Cu(111) slab with an adatom, reaction Cu* + Hacac(g) → Cu(acac)* + 0.5 H2(g) at the added Cu atom (originally bonded to 3 Cu), 1.37 nm² cell | r²SCAN+rVV10 (remark: not checked against measurements) | reaction energy of ligand uptake -1.20 eV
surface-fluorinated monoclinic ZrO₂(1̄11) (F coverage: 18.0 atoms/nm²), reaction ZrBr3* + F* + HBr(g) → ZrBr4* + HF(g) at a top Zr atom (originally bonded to already come out onto the surface, 6.4 Å from its site, and has 6 F), in a rebuilt form of the surface, 1.33 nm² cell | RPBE//r²SCAN+rVV10 (remark: not checked against measurements; a state may be metastable; includes a rearrangement of the surface; the surface has many rebuilt forms, and lower ones may exist; the surface is metastable, as it has a lower form) | reaction energy of ligand uptake 0.66 eV